Within PET-OMat-S (machine-learned potential), Mn$_{2}$Co$_{2}$PdNi$_{3}$ [Pmm2] is found to have a K$_{0}$ of 159 GPa. ordered SnS$_{0.5}$Se$_{0.5}$ [P4/mmm] was studied in r²SCAN (remark: without LO-TO splitting), where its top zone-centre optical mode equals 94 cm-1. Within PET-MAD-S 1.6 (machine-learned potential), Hf$_{2}$Ti$_{3}$NbN$_{6}$ [C2/m] (+2% biaxial strain in the (001) plane, other dimensions held) is found to have an E$_{strain}$ of 14.76 meV/atom and a mean in-plane stress σ$_{∥}$ (positive = tensile) of 10.67 GPa. Within DFT-LDA, PdPtS$_{4}$O$_{10}$ [P$\bar{1}$] (remark: doubtful: it includes the strain energy of another functional's geometry) is found to have an E$_{f}$ of -1.16 eV per atom. Within GGA-PBE, a nanosheet of SnSSe (-1.6% biaxial strain in its plane) is found to have a m$_{e}$* of 0.34 m₀. Within GFN1-xTB (tight binding), a nanosheet of ordered W$_{0.5}$Mo$_{0.5}$SSe (+2.25% biaxial strain in its plane) (remark: without LO-TO splitting) is found to have a top zone-centre optical mode of 385 cm-1. AuCu2I3 [P3m1] (+1.2% uniaxial strain along [11-20]) was studied in PBE+D4, where its m$_{e}$* equals 0.10 m₀. MgCd$_{2}$CuS$_{4}$ [P3m1] was studied in r²SCAN, where its N(E) within ~0.2 eV of E$_{F}$ equals 0.406 states/eV per atom. ordered Ge$_{0.3}$Si$_{0.7}$ [Cm] (-1.6% uniaxial strain along [010]) was studied in SevenNet-l3i5 (machine-learned potential), where its cell volume per atom equals 21.2 Å3/atom. Within rVV10, Zn2SSe [P3m1] (+3% biaxial strain in the (0001) plane) is found to have an E$_{strain}$ of 15.22 meV/atom and a mean in-plane stress σ$_{∥}$ (positive = tensile) of 3.575 GPa. Within r²SCAN, SrCa3Zn2As4 [Amm2] is found to have a crystallographic density D$_{x}$ of 3.632 g/cm^3, a mean nearest-neighbour (NN) spacing of 2.559 Å, a unit-cell parameter a of 6.132 Å, a cell length b of 6.133 Å, a unit-cell edge length c of 15.52 Å and a d$_{avg}$ (As site to first-shell neighbours) of 2.276 Å. Within HSEsol, TiSi$_{2}$O$_{6}$ [C2] (+0.75% biaxial strain in the (001) plane) is found to have a calculated E$_{g}$ (direct) of 5.934 eV. Within MACE-MPA-0 (machine-learned potential), Ni2In-type Cu$_{2}$In is found to have a cell volume per atom of 15.5 Å3/atom. YAl2 [Fd-3m] (-0.5% biaxial strain in the (001) plane) was studied in PET-MAD-S 1.6 (machine-learned potential), where its min. optical phonon freq. at Γ (imag. as negative) equals 144.2 cm-1. calcium dicarbide-II [C2/c] was studied in PET-OMat-S (machine-learned potential), where its structural energy difference relative to the I4/mmm form equals -0.72 meV/atom. Ti$_{3}$VSi$_{4}$ [Pmmm] (+1.2% uniaxial strain along [100]) was studied in GGA-PBE, where its calculated E$_{g}$ equals 0.00 eV.